First-principles data

## Na2CrF4 [P21/c]
r2SCAN+U fit to orders results
magnon bandwidth from energy mapping: 4 meV
Curie-Weiss temperature from energy mapping: 16 K
mean-field estimate of the Curie point from J_ij fitted to spin-configuration energies: 16 K
spin-wave stiffness D from energy mapping: 4 meV Å²
experiment: Curie-Weiss temperature = 0 K